Simulation summary

| compound | case | method | remark | initial-state Zr 3d core-level binding energy shift relative to the pristine crystal for an atom 2.7 Å from the defect center [eV] | initial-state Zr 3d core-level binding energy shift relative to the pristine crystal for an atom 2.9 Å from the defect center [eV] | initial-state Zr 3d core-level binding energy shift relative to the pristine crystal for an atom 3.4 Å from the defect center [eV] | initial-state Zr 3d core-level binding energy shift relative to the pristine crystal for an atom 4.1 Å from the defect center [eV] |
|---|---|---|---|---|---|---|---|
| monoclinic zirconium oxide | Y_{Zr}–V_{O} center, charge -1, on the O site with 3 Zr at 2.05 to 2.16 Å | r²SCAN | such values missed their lab check, which had only other elements | -0.80 | -0.56 | -0.25 | -0.27 |